Calculated properties

Q: What does GGA-PBEsol give for Ti4CuAg5 intermetallic (Amm2)?
A: The ΔHf is 0.06 eV per atom.

Q: What does LDA give for Bi4S3Se3 (Pmc21) (remark: doubtful: it includes the strain energy of another functional's geometry)?
A: The ΔHf is -0.34 eV per atom.

Q: What does BEEF-vdW give for Mg3Sc4Ru intermetallic (P4/mmm) (remark: doubtful: it includes the strain energy of another functional's geometry)?
A: The ΔHf is -0.21 eV per atom.

Task: estimate the SevenNet-l3i5 (machine-learned potential) result for Hf4Ta4Mn7Ru intermetallic (P-43m).
Answer: ΔHf -0.21 eV per atom